Computed values

| Formula | System | Theory | Remark | Thermodynamic threshold energy at 0 K [eV] |
|---|---|---|---|---|
| gas-phase dissociative ionization e⁻ + NiCl2(tmeda) → NiCl(tmeda)⁺ + Cl + 2 e⁻ | tmeda: tetramethylethylenediamine | B2GP-PLYP-D3(BJ)//ωB97X-D3(BJ) | not checked against measurements | 9.67 |
| gas-phase dissociative ionization e⁻ + TeCl(NHtBu) → Te(NHtBu)⁺ + Cl + 2 e⁻ | - | r2SCAN-D4//ωB97X-D3(BJ) | not checked against measurements; a ground state's spin is unsure | 10.18 |